DFT results

compound; symmetry; functional; per-atom curium 6d orbital population (occupied states); centroid of the occupied Cm 6d PDOS (EF = 0) [eV]; per-atom curium 5f orbital population (occupied states); centroid of the occupied Cm 5f PDOS (EF = 0) [eV]; number of 5d electrons per iridium atom in filled states; barycentre of the filled part of the Ir 5d band referenced to the Fermi energy [eV]
CmIrO4; P21/c; DFT (r2SCAN); 1.1; -4.22; 7.1; -1.65; 6.4; -4.20